Calculated properties

- bare W(110) surface, Ge atom (in GeH; bonded to H, and to 4 W of the surface) of reacted GeH4 (split into GeH (on W) and 3 × H (on W)), 0.88 nm⁻² coverage: r²SCAN ΔSCF on r²SCAN+rVV10 geometries (remark: not checked against measurements; a 3p hole stands in for the 3d one; other products may be lower) ΔEB(Ge 3d5/2) relative to Ge bound to 4 H in GeH4(g), with the adsorbate-free work function φ added to the Fermi-referenced EB -3.46 eV, Ge 3d5/2 binding-energy shift excluding final-state relaxation, with the pre-adsorption surface work function added (reference: Ge bonded to 4 H in gas-phase GeH4) 0.38 eV, screening contribution to the Ge 3d5/2 binding energy shift with respect to Ge bound to 4 H in gaseous GeH4, with the work function of the adsorbate-free surface added -3.84 eV